tetragonal AgBiO2 in P4mm, tetragonal by PBE+D3(BJ) -> E_form -0.6 eV per atom